Computed values

Task: estimate the r2SCAN+rVV10 shifted to the HSE06 gap result for CsScSiS4 (P21/m).
Answer: refractive index in the long-wavelength limit 2.20, high-frequency dielectric constant 4.86, refractive index at 589 nm 2.30, static electronic birefringence 0.093, birefringence Δn at 589 nm 0.119 and Abbe no. 16

Task: estimate the r2SCAN+rVV10 shifted to the HSE06 gap result for the potassium bismuth selenide K8Bi2Se (Immm).
Answer: refractive index in the long-wavelength limit 2.54, high-frequency dielectric constant 6.44, refractive index at 589 nm 2.93, static electronic birefringence 0.021, birefringence Δn at 589 nm 0.119 and direct-transition absorption onset at α = 1 × 10⁴ cm⁻¹ 0.90 eV

Q: What does r2SCAN+rVV10 shifted to the HSE06 gap give for C8H12N2O3 (P2_1)?
A: The refractive index in the long-wavelength limit is 1.63, the high-frequency dielectric constant is 2.67, the refractive index at 589 nm is 1.65, the static electronic birefringence is 0.139, the birefringence Δn at 589 nm is 0.150 and the Abbe no. is 54.

Q: What does r2SCAN shifted to the HSE06 gap give for Tl2Ag3(PO4)3 (C2/c)?
A: The refractive index in the long-wavelength limit is 1.90, the high-frequency dielectric constant is 3.59, the refractive index at 589 nm is 1.95, the static electronic birefringence is 0.041, the birefringence Δn at 589 nm is 0.051 and the direct-transition absorption onset at α = 1 × 10⁴ cm⁻¹ is 3.02 eV.

Task: estimate the r2SCAN+rVV10 shifted to the HSE06 gap result for the francium yttrium telluride FrYTe2 (R-3m).
Answer: refractive index in the long-wavelength limit 2.48, high-frequency dielectric constant 6.16, refractive index at 589 nm 2.78, static electronic birefringence 0.064, birefringence Δn at 589 nm 0.113 and direct-transition absorption onset at α = 1 × 10⁴ cm⁻¹ 2.70 eV

Task: estimate the r2SCAN+U shifted to the HSE06 gap result for Mg14FeVO16 (Pmmm).
Answer: refractive index in the long-wavelength limit 1.77, high-frequency dielectric constant 3.12, refractive index at 589 nm 1.79, static electronic birefringence 0.035, birefringence Δn at 589 nm 0.058 and Abbe no. 31

Task: estimate the r2SCAN shifted to the HSE06 gap result for the lithium strontium niobium oxide LiSr2Nb3O10 (C2).
Answer: refractive index in the long-wavelength limit 2.06, high-frequency dielectric constant 4.26, refractive index at 589 nm 2.12, static electronic birefringence 0.046, birefringence Δn at 589 nm 0.038 and Abbe no. 25

Task: estimate the r2SCAN shifted to the HSE06 gap result for the dysprosium zinc sulfide Dy2ZnS4 (Pnma).
Answer: refractive index in the long-wavelength limit 2.32, high-frequency dielectric constant 5.40, refractive index at 589 nm 2.44, static electronic birefringence 0.014, birefringence Δn at 589 nm 0.019 and Abbe no. 16

Task: estimate the r2SCAN shifted to the HSE06 gap result for the lead neptunium oxide PbNp2O8 (C2/m).
Answer: refractive index in the long-wavelength limit 2.43, high-frequency dielectric constant 5.90, refractive index at 589 nm 2.73, static electronic birefringence 0.451, birefringence Δn at 589 nm 0.811 and direct-transition absorption onset at α = 1 × 10⁴ cm⁻¹ 2.35 eV

Task: estimate the r2SCAN+rVV10 shifted to the HSE06 gap result for C16H12Cl4N2O2 (C2/c).
Answer: refractive index in the long-wavelength limit 1.92, high-frequency dielectric constant 3.70, refractive index at 589 nm 2.08, static electronic birefringence 0.521, birefringence Δn at 589 nm 0.744 and direct-transition absorption onset at α = 1 × 10⁴ cm⁻¹ 2.52 eV

Q: What does r2SCAN+rVV10 shifted to the HSE06 gap give for EuSnI4 (P2/m)?
A: The refractive index in the long-wavelength limit is 2.13, the high-frequency dielectric constant is 4.55, the refractive index at 589 nm is 2.23, the static electronic birefringence is 0.071, the birefringence Δn at 589 nm is 0.095 and the direct-transition absorption onset at α = 1 × 10⁴ cm⁻¹ is 2.77 eV.

Task: estimate the r2SCAN shifted to the HSE06 gap result for the lithium actinium indium sulfide Li2AcInS4 (I-42m).
Answer: refractive index in the long-wavelength limit 2.29, high-frequency dielectric constant 5.26, refractive index at 589 nm 2.40, static electronic birefringence 0.026, birefringence Δn at 589 nm 0.039 and Abbe no. 17

Task: estimate the r2SCAN+U shifted to the HSE06 gap result for Sr2Cu2CoAlO7 (Ima2).
Answer: refractive index in the long-wavelength limit 2.11, high-frequency dielectric constant 4.46, refractive index at 589 nm 2.24, static electronic birefringence 0.192, birefringence Δn at 589 nm 0.292 and Abbe no. 9.9

Task: estimate the r2SCAN shifted to the HSE06 gap result for the silver titanium sulfide Ag4TiS5 (I4).
Answer: refractive index in the long-wavelength limit 4.99, high-frequency dielectric constant 24.9, refractive index at 589 nm 3.19, static electronic birefringence 2.677, birefringence Δn at 589 nm 0.750 and direct-transition absorption onset at α = 1 × 10⁴ cm⁻¹ 0.58 eV

Q: What does r2SCAN shifted to the HSE06 gap give for the sodium nickel hydride NaNiH3 (Pm-3m)?
A: The refractive index in the long-wavelength limit is 2.95, the high-frequency dielectric constant is 8.69, the refractive index at 589 nm is 3.46, the direct-transition absorption onset at α = 1 × 10⁴ cm⁻¹ is 3.17 eV, the calculated onset–gap separation (E_onset − E_gap) is 1.00 eV and the direct-transition absorption onset at α = 10 × 10⁴ cm⁻¹ is 3.17 eV.

Q: What does r2SCAN+rVV10 shifted to the HSE06 gap give for Y(OH)2Br (P2_1/m)?
A: The refractive index in the long-wavelength limit is 1.88, the high-frequency dielectric constant is 3.55, the refractive index at 589 nm is 1.91, the static electronic birefringence is 0.084, the birefringence Δn at 589 nm is 0.089 and the Abbe no. is 42.